Within HISS, CaY3 (P-6m2) is found to have a density of electronic states g(E) within roughly 0.4 eV on either side of the Fermi level of 1.298 states/eV per atom.

Within hybrid DFT (HSE06), a neutral Ge interstitial in La₃Pt₄Ge₄ (No. 71) (33-atom cell) is found to have a density of electronic states g(E) within roughly 0.4 eV on either side of the Fermi level of 0.447 states/eV per atom.

Within DFT (r2SCAN), a Nb atom occupying an Al lattice site in NiAs-type AlAs (No. 194) (1 in 36) (remark: doubtful) is found to have a density of electronic states g(E) within roughly 0.4 eV on either side of the Fermi level of 0.196 states/eV per atom.

Within HSE12, a neutral Nb-on-Ta antisite in TaNb3W2C3 (P3m1) (36-atom cell) is found to have a density of electronic states g(E) within roughly 0.4 eV on either side of the Fermi level of 0.283 states/eV per atom.

B substituting for C in Ge5Si2C (Cmm2) (1 in 4) was studied in r2SCAN+D3(BJ)-ATM (remark: doubtful), where its density of electronic states g(E) within roughly 0.4 eV on either side of the Fermi level equals 0.193 states/eV per atom.

A neutral Ir vacancy in MoIrSi (Pnma) (24-atom cell) was studied in DFT (LDA), where its density of electronic states g(E) within roughly 0.4 eV on either side of the Fermi level equals 0.717 states/eV per atom.

Within DFT (r2SCAN), As substituting for Ge in BaRh2Ge2 (I4/mmm) (10% As) is found to have a density of electronic states g(E) within roughly 0.4 eV on either side of the Fermi level of 0.327 states/eV per atom.

Hf₂ZrIrN (No. 63) was studied in OFR2, where its density of electronic states g(E) within roughly 0.4 eV on either side of the Fermi level equals 0.507 states/eV per atom.

Within hybrid DFT (HSE06), Mn₂AgAl₃ (No. 123) is found to have a density of electronic states g(E) within roughly 0.4 eV on either side of the Fermi level of 0.284 states/eV per atom, a spin polarisation near the Fermi level of -23.36 % and a maximum site-projected spin moment of 3.567 Bohr magnetons.

A neutral vacancy on the As sublattice in MgNi₄As₂ (No. 136) (28-atom cell) was studied in rSCAN, where its density of electronic states g(E) within roughly 0.4 eV on either side of the Fermi level equals 0.609 states/eV per atom.

Within optB86b-vdW, CuPdAu₁₀ (No. 12) is found to have a density of electronic states g(E) within roughly 0.4 eV on either side of the Fermi level of 0.322 states/eV per atom.

A neutral Nb vacancy (next to 8 Ge and 2 Si) in Ti2Nb2Ge7Si (C2) (24-atom cell) was studied in optB86b-vdW, where its density of electronic states g(E) within roughly 0.4 eV on either side of the Fermi level equals 0.389 states/eV per atom.

HfSi₂ (No. 15) was studied in hybrid DFT (HSE06), where its density of electronic states g(E) within roughly 0.4 eV on either side of the Fermi level equals 0.213 states/eV per atom.

Within r2SCAN+SOC, GaB₃N₂P₂ (No. 8) is found to have a density of electronic states g(E) within roughly 0.4 eV on either side of the Fermi level of 0.104 states/eV per atom.

Mo3Cr13 (Amm2) was studied in DFT-PBEsol, where its density of electronic states g(E) within roughly 0.4 eV on either side of the Fermi level equals 0.842 states/eV per atom.

VFe₄Al₃ (No. 123) was studied in DFT-PBEsol, where its density of electronic states g(E) within roughly 0.4 eV on either side of the Fermi level equals 0.822 states/eV per atom, its spin polarisation near the Fermi level equals -42.27 % and its maximum site-projected spin moment equals 0.728 Bohr magnetons.

Within DFT (r2SCAN), a Pt atom occupying a Ru lattice site (next to 6 Ru and 8 Ti) in ScTi₂Ru₃ (No. 123) (1 in 12) is found to have a density of electronic states g(E) within roughly 0.4 eV on either side of the Fermi level of 0.281 states/eV per atom.

Within OFR2, Bi substituting for Sn (site 1 of 3) in Ba2Ir3AgSn4 (C222) (1 in 12) is found to have a density of electronic states g(E) within roughly 0.4 eV on either side of the Fermi level of 0.669 states/eV per atom.

Hf substituting for Sc in ScPdNiGa (F-43m) (1 in 8) was studied in DFT (r2SCAN), where its density of electronic states g(E) within roughly 0.4 eV on either side of the Fermi level equals 0.559 states/eV per atom.

Within r2SCAN+D3(BJ), an As atom occupying a Se lattice site (site 3 of 4) in TaMo₃S₄Se₄ (No. 1) (1 in 8) is found to have a density of electronic states g(E) within roughly 0.4 eV on either side of the Fermi level of 0.409 states/eV per atom.

Within r2SCAN+D3(BJ)-ATM, a neutral vacancy on the B sublattice in YB (No. 166) (28-atom cell) is found to have a density of electronic states g(E) within roughly 0.4 eV on either side of the Fermi level of 0.696 states/eV per atom.

A Cd atom occupying a Mg lattice site in Mg₂YPd₅ (No. 139) (1 in 8) was studied in hybrid DFT (HSE06), where its density of electronic states g(E) within roughly 0.4 eV on either side of the Fermi level equals 0.270 states/eV per atom.

A neutral interstitial C atom in Ca₂Cu₄ZnGe₃ (No. 115) (30-atom cell) was studied in TM, where its density of electronic states g(E) within roughly 0.4 eV on either side of the Fermi level equals 0.373 states/eV per atom.

MgY₂CrB (No. 123) was studied in DFT (r2SCAN), where its density of electronic states g(E) within roughly 0.4 eV on either side of the Fermi level equals 0.763 states/eV per atom, its spin polarisation near the Fermi level equals -39.95 %, its Hill-averaged shear modulus GH equals 39.21 GPa, its VRH Young's modulus equals 97.78 GPa, its C11 equals 149.8 GPa and its C12 equals 11.43 GPa.

Within DFT (r2SCAN), La at a substitutional site in W (No. 229) (6.25% La) is found to have a density of electronic states g(E) within roughly 0.4 eV on either side of the Fermi level of 0.496 states/eV per atom.

Within N12, Ti₃TaAl₈ (No. 38) is found to have a density of electronic states g(E) within roughly 0.4 eV on either side of the Fermi level of 0.442 states/eV per atom.

Within WC, ZrPt₄Au₄ (No. 139) is found to have a density of electronic states g(E) within roughly 0.4 eV on either side of the Fermi level of 0.344 states/eV per atom.

HfPd₁₄Al (No. 123) was studied in r2SCAN+SOC, where its density of electronic states g(E) within roughly 0.4 eV on either side of the Fermi level equals 0.903 states/eV per atom.

Within hybrid DFT (HSE06), a neutral Co vacancy (site 3 of 3) in La2Co3NiSi4 (P-4m2) (30-atom cell) is found to have a density of electronic states g(E) within roughly 0.4 eV on either side of the Fermi level of 0.379 states/eV per atom, a spin polarisation near the Fermi level of 11.65 %, a total spin magnetic moment of the cell of 11.99 Bohr magnetons and a maximum site-projected spin moment of 1.641 Bohr magnetons.

Within DFT-PBEsol, a Pb atom occupying an Al lattice site in Ce₃AlC (No. 166) (1 in 7) is found to have a density of electronic states g(E) within roughly 0.4 eV on either side of the Fermi level of 2.810 states/eV per atom, a spin polarisation near the Fermi level of 27.62 %, a total spin magnetic moment of the cell of 9.364 Bohr magnetons and a maximum site-projected spin moment of 0.349 Bohr magnetons.

Within HSE06+D3(BJ), a Pb atom occupying a Sn lattice site in HfSnTe₄ (No. 156) (1 in 4) is found to have a density of electronic states g(E) within roughly 0.4 eV on either side of the Fermi level of 0.224 states/eV per atom.

Within hybrid DFT (HSE06), a Ta atom occupying a Ca lattice site in Ba₄SrCa₂ (No. 166) (25% Ta) is found to have a density of electronic states g(E) within roughly 0.4 eV on either side of the Fermi level of 1.220 states/eV per atom.